Within r2SCAN, an O atom (bonded to 1 In, 1 Ga and 2 Zn; 2.61 Å from the defect) at interstitial H (charge -1; as H on metal; nearest metals Ga at 1.6 Å, Zn at 1.8 Å, Zn at 2.9 Å, Ga at 3.1 Å and Zn at 3.5 Å) in amorphous InGaZnO4 (remark: not checked against measurements; a learned potential made the glass; usually not the lowest form at this charge; includes a lasting rearrangement of the glass; without the cell's charged background, about 0.2 eV higher per unit of positive charge; with the core hole its sign may differ) is found to have an initial-state O 1s core-level binding energy shift relative to the O average in the defect-free film of 0.14 eV and an initial-state contribution to the O 1s binding energy shift, referenced to the same atom with no defect present of 0.01 eV. An O atom (bonded to 4 In; 3.37 Å from the defect) at interstitial H (charge -1; as a hydroxyl; nearest metals In at 2.5 Å, In at 2.8 Å, In at 2.8 Å, Ga at 2.8 Å and Zn at 2.9 Å) in amorphous indium gallium zinc oxide with an atomic ratio of In:Ga:Zn = 10:1:1 was studied in r2SCAN (remark: not checked against measurements; a learned potential made the glass; it may ionize in a larger cell; metals trap two of the electrons, and in HSE06 such forms are almost never as stable as charge +1; includes a lasting rearrangement of the glass; without the cell's charged background, about 0.2 eV higher per unit of positive charge; with the core hole its sign may differ), where its initial-state O 1s core-level binding energy shift relative to the O average in the defect-free film equals -0.60 eV and its initial-state contribution to the O 1s binding energy shift, referenced to the same atom with no defect present equals -0.20 eV. Within r2SCAN, an O atom (bonded to 1 In, 1 Ga and 1 Zn; 3.09 Å from the defect) at an O vacancy holding one H (charge -1; as H on metal; the missing O was bonded to 3 Ga; nearest metals Ga at 1.4 Å, Zn at 2.0 Å, Ga at 2.3 Å, Zn at 3.0 Å and Ga at 3.2 Å) in amorphous indium gallium zinc oxide with an atomic ratio of In:Ga:Zn = 1:2:1 (remark: not checked against measurements; a learned potential made the glass; metals trap two of the electrons, and in HSE06 such forms are almost never as stable as charge +1; without the cell's charged background, about 0.2 eV higher per unit of positive charge; with the core hole its sign may differ) is found to have an initial-state O 1s core-level binding energy shift relative to the O average in the defect-free film of -0.36 eV and an initial-state contribution to the O 1s binding energy shift, referenced to the same atom with no defect present of 0.12 eV.